Computed values

optB88-vdW//rev-vdW-DF2 run on the reaction Ni(CO)4* → Ni(CO)3* + CO* on Ni/Si-terminated NiSi(111) precovered with 5.2 Si per nm², 1.16 nm² cell (remark: the same calculation in rev-vdW-DF2 missed its lab check on clean surfaces' barriers; the barrier may be far too high, as the top wasn't joined to the reactant; no saddle, as the path falls straight to the products) finished: ΔE from the separately adsorbed products to the top of the proposed path = 1.17 eV, top of the proposed energy profile, with the gas-phase reactant as the zero of energy = -0.25 eV
optB88-vdW//rev-vdW-DF2 run on reaction NiCl* → Ni* + Cl* on Al/Ni-terminated NiAl(110) precovered with 7.5 AlCl per nm², 0.94 nm² cell (remark: the same calculation in rev-vdW-DF2 missed its lab check on clean surfaces' barriers; the layer rearranges into a higher form than its reference, and a lower one may exist; an adsorbed state may be short-lived; the barrier may be far too high, as the top wasn't joined to the reactant; no saddle, as the path falls straight to the products) finished: ΔE from the separately adsorbed products to the top of the proposed path = 1.28 eV
rev-vdW-DF2 run on Si2H6* → SiH3SiH2* + H* on Mo(110) already carrying 8.9 × 10¹⁴ Cl adatoms/cm², 1.12 nm² cell (remark: this method missed its lab check on clean surfaces' barriers; the layer rearranges into a higher form than its reference, and a lower one may exist; an adsorbed state may be short-lived; the barrier may be far too high, as the top wasn't joined to the reactant; getting through the layer probably has a higher barrier; no saddle, as the path falls straight to the products) finished: ΔE from the separately adsorbed products to the top of the proposed path = 0.61 eV
RPBE//rev-vdW-DF2 run on the reaction Si2H6* → SiH3SiH2* + H* on Si-terminated C54-TiSi2(111) precovered with 4.4 CH3CH(CH3)O per nm², 1.36 nm² cell (remark: the surface itself rearranges; the layer rearranges into a higher form than its reference, and a lower one may exist; an adsorbed state may be short-lived; the layer has a lower arrangement that the search missed; counts from the reactant's rearranged layer; the top may be too high, as its layer is in a higher form than the reactant's; the search may have missed a lower arrangement of the layer; the barrier may be far too high, as the top wasn't joined to the reactant; no saddle, as the path falls straight to the products; further bonds break past the saddle) finished: ΔE from the separately adsorbed products to the top of the proposed path = 0.22 eV
RPBE//rev-vdW-DF2 run on reaction CuCl* → Cu* + Cl* on Al-terminated θ-CuAl2(001) precovered with 4.1 CH3 per nm², 1.46 nm² cell (remark: the surface itself rearranges; an adsorbed atom has sunk below the surface; no saddle, as the path falls straight to the products) finished: ΔE from the separately adsorbed products to the top of the proposed path = 0.70 eV
r2SCAN+rVV10//rev-vdW-DF2 run on *O3 → *O2 + *O on Ru(0001) predosed with oxygen to 5.9 atoms nm⁻², 1.02 nm² cell (remark: the same calculation in rev-vdW-DF2 missed its lab check on clean surfaces' barriers; no saddle, as the path falls straight to the products; a reactant or product has no intact minimum) finished: ΔE from the separately adsorbed products to the top of the proposed path = 2.70 eV, top of the proposed energy profile, with the gas-phase reactant as the zero of energy = -3.50 eV